Computed values

* fluorinated bixbyite In2O3(111) with 3.4 μ-F per nm², after each of 0.6 O per nm² was exchanged for 2 F, reaction O(surface) + F2(g) → 2 F(surface) + 1/2 O2(g), lateral cell area of 1.78 nm²: RPBE//r²SCAN+rVV10 (remark: not checked against measurements) cumulative average reaction energy up to this coverage, starting from zero -4.00 eV